Crystal; Symmetry; Method; Result
C6H8MnN8O4; #58; r²SCAN+rVV10; "electron density-of-states effective mass 15 m₀; effective density of states at the conduction band edge at 300 K 1.5e+21 per cm³; ΔE to next CB (same spin) 0.00 eV; hole density-of-states effective mass 20 m₀; effective density of states at the valence band edge at 300 K 2.3e+21 per cm³; separation of the two highest valence bands in the VBM spin channel 0.00 eV"
CaAg2F8; #15; DFT (r2SCAN); "electron density-of-states effective mass 15 m₀; effective density of states at the conduction band edge at 300 K 1.4e+21 per cm³; energy of the next conduction band above the lowest one 0.00 eV; hole effective mass mh* 30 m₀; hole density-of-states effective mass 23 m₀; effective density of states at the valence band edge at 300 K 2.7e+21 per cm³"
FeP2O7; #4; r²SCAN+U; "electron density-of-states effective mass 5.6 m₀; effective density of states at the conduction band edge at 300 K 3.3e+20 per cm³; ΔE to next CB (same spin) 2.77 eV; hole effective mass mh* 3.9 m₀; hole density-of-states effective mass 5.0 m₀; effective density of states at the valence band edge at 300 K 2.8e+20 per cm³"
MgMoO4 (magnesium molybdate); #13; DFT (r2SCAN); "electron density-of-states effective mass 4.3 m₀; effective density of states at the conduction band edge at 300 K 2.2e+20 per cm³; energy of the next conduction band above the lowest one 0.61 eV; hole effective mass mh* 2.8 m₀; hole density-of-states effective mass 4.8 m₀; effective density of states at the valence band edge at 300 K 2.7e+20 per cm³"